1. surface reaction CH<sub>3</sub>CH<sub>2</sub>C(O)CHCHCCH(ads) + O(ads) → CH<sub>3</sub>CHC(O)CHCHCCH(ads) + OH(ads) on Mo(110): r2SCAN+rVV10//rev-vdW-DF2 (remark: the same calculation in rev-vdW-DF2 missed its lab check; the barrier may be too low, as DFT didn't follow the whole path) activation barrier from the separately adsorbed reactants 1.65 eV
2. reaction Ru(tmm)* + O* → Ru(CH2C(CH)CH2)* + OH* on Ru(10-11), tmm: trimethylenemethane: r2SCAN+rVV10//rev-vdW-DF2 (remark: the same calculation in rev-vdW-DF2 missed its lab check) activation barrier from the separately adsorbed reactants 1.46 eV